Calculated properties

At the LDA level, ZrNbB₄ (P6/mmm) shows a density of electronic states g(E) within roughly 0.2 eV on either side of the Fermi level of 0.224 states/eV per atom.
At the PBEsol level, ZrTaCN (P4/mmm) shows a formation energy per atom of -1.13 eV/atom.